First-principles data

r2SCAN meta-GGA predicts that N on O's site in amorphous Ga-Zn oxide (Ga:Zn = 1:2) (at an O site originally bonded to Ga at 1.87 Å, Zn at 1.99 Å, Zn at 2.20 Å, Zn at 2.21 Å) (remark: a learned potential made the glass; not checked against measurements, and a related check on crystals missed; one site in one model) has a reaction energy ΔE for V_O (charge 0) + ½N₂ → filled site (charge -1) with E_F at the conduction band minimum (negative if favourable) of -0.21 eV and a reaction energy ΔE for V_O (charge +2) + ½N₂ → filled site (charge -1) with E_F at the conduction band minimum (negative if favourable) of -0.96 eV.
r2SCAN+rVV10 gives the reaction Al-O + NH3 → Al-NH2 + H-O of one molecule with one Al-O bond in amorphous Al2O3 (at one 1.75 Å bond picked for a low product, with the attacked Al bonded to 4 O, and the leaving O to 2 Al at an angle of 141° to the bond) (remark: a learned potential made the glass; other bonds change too; the molecule splits at another bond first; the attacked bond doesn't fully break) a ΔE_ZPE for the reaction (starting from the free gas and the empty glass) of 0.14 eV.
r2SCAN on PBEsol geometries gives S interstitial at the 1/3⟨11-20⟩{1-100} edge dislocation in Ru (space group P6₃/mmc) (Burgers vector 1/3⟨11-20⟩, line along [0001], glide plane (1-100), one defect per 8.5 Å of line) (remark: this method missed its lab check in other metals) a dislocation binding energy E_b (E_b > 0 means attraction) of 4.98 eV.
ωB97X-D3(BJ) gives gaseous EtOH⁺ (doublet, cation of: ethanol) a minimum C-H bond length of 1.086 Å, a length of the longest C–H bond of 1.092 Å, a d(C–C) of 1.736 Å, a C–O bond length of 1.329 Å and an O–H bond length of 0.977 Å.